Calculations on a regular C-C bond with an added F atom near the SiO₂/polar-face 4H-SiC interface (model 4) (depth 1.1 Å in the 4H-SiC, SiO₂ on Si-face (0001), interface 1) with r2SCAN meta-GGA (remark: one site in one model; a metastable level in HSE06; the passivant doesn't stay bonded at the defect; the defect moves or rebonds away from this site; the same calculation in HSE06 missed its lab check) yield a trap energy ET − EV for the +1/0 transition, with EV of 4H-SiC of 1.18 eV.